Simulation summary

Task: estimate the TASK result for RbAsCl₃F (space group P1, No. 1) (biaxially strained by -4.5% in the (001) plane).
Answer: computed VBM–CBM gap 4.63 eV

Q: What does HSE06+D3(BJ) give for Co₂AsPO₈ (space group P1̄, No. 2)?
A: The computed VBM–CBM gap is 4.30 eV.

Q: What does optB86b-vdW give for Sc₄PdNi₂Cu (space group R3̄m, No. 166) (biaxially strained by +0.5% in the (101̄0) plane)?
A: The computed VBM–CBM gap is 0.00 eV.

Q: What does mBEEF give for ZnGeN2 (space group R-3m) (on the lattice of ZnSiN2)?
A: The computed VBM–CBM gap is 1.88 eV.
Measurements on ZnGeN2 (Pna21) find a band gap of 3.4 eV (vapor-liquid-solid grown, photoluminescence).

Task: estimate the evGW@r²SCAN result for rock-salt MgSe (sheared by +3.6% between the [110] and [001] axes).
Answer: computed VBM–CBM gap 3.24 eV
Experiment gives unstrained MgSe (zinc blende, F-43m) a band gap of 4.05 eV (300 K).

Q: What does HISS give for AsNS₂F₆ (space group C2/m, No. 12) (under 0.5 GPa)?
A: The computed VBM–CBM gap is 3.58 eV.

Q: What does DFT (PBEsol) give for ordered Ge₀.₇Sn₀.₃ (space group Imm2, No. 44)?
A: The computed VBM–CBM gap is 0.00 eV.

Task: estimate the hybrid DFT (HSE06) result for LuAuGe (space group P63mc) (+2% uniaxial strain along [1-100], other dimensions held).
Answer: computed VBM–CBM gap 0.00 eV